Calculated properties

We ran DFT (PBE) on CdZn3Te4 (Amm2, #38) (uniaxial strain ∥ [001]: +0.8%) and found that its average volume per atom is 31.0 A^3/atom.
When zinc metastannate (R32, #155) is calculated with rigid-ion Morse (force field), the average volume per atom is 11.1 A^3/atom.